transition-state theory on PBEsol with r²SCAN+rVV10's prefactor gives an adsorbed Mo monomer at a type-B step (triangular microfacet) on Ag(111) (remark: the same calculation in r2SCAN+rVV10 missed its lab check on barriers; the adatom is metastable, as it's lower once it enters or rearranges the surface) a periphery-diffusion hopping rate per path along the foot of the step at 25 °C of 6.2e+06 s⁻¹, a periphery-diffusion hopping rate per path along the foot of the step at 100 °C of 7.6e+07 s⁻¹, a periphery-diffusion hopping rate per path along the foot of the step at 250 °C of 1.3e+09 s⁻¹ and a periphery-diffusion hopping rate per path along the foot of the step at 400 °C of 6.4e+09 s⁻¹.
DFT-HSE06 gives As on Te's site next to a vacancy of Cd in zinc-blende CdTe (space group F-43m) (in its lowest form at each charge) (remark: not checked against measurements) an algebraically smallest eigenvalue of Pij, the elastic dipole tensor, in the -2 charge state with EF at the valence-band edge (positive if the crystal expands) of -8.0 eV, a middle eigenvalue of the elastic dipole tensor, charge state -2, EF at the valence band maximum (positive for lattice expansion) of -7.1 eV and a largest principal value of the elastic dipole tensor in charge state -2 with the Fermi level at the VBM (positive for lattice expansion) of -7.1 eV.
spin-polarized r²SCAN+rVV10 on geometries relaxed without spin gives polar o-phase (Pca21) Hf0.5Zr0.5O2(001) with RuAl(110) top and bottom contacts shorted together (8 cation planes thick, ordered alloy, CsCl-type RuAl strained to fit the film, abrupt single-domain model, polarization counted from cubic fluorite, with 1/2 O removed for each outermost cation at its top interface, polarized toward the top interface) (remark: not checked against measurements; includes any change in the interface's reconstruction) an uncorrected energy cost of removing oxygen from the stoichiometric interface, with O2 at 0 K as reference of 4.13 eV per O removed.
DFT-PBEsol gives the band of the Mo-O stretch of OH bonded to Hf and Mo (one mode per cell) at the reacting site after the step O-MoF5* + H2O → O-MoF4(OH)* + HF (earlier: MoF6 binds at O-H and loses F as HF) on hydroxylated m-HfO2(-111) with 2.3 terminal and 2.3 bridging OH groups per nm² (1.3 nm² supercell) (remark: other bonds also changed, which the equation doesn't show; the product may have lower forms) an average bond length for the stretching mode of 2.002 Å.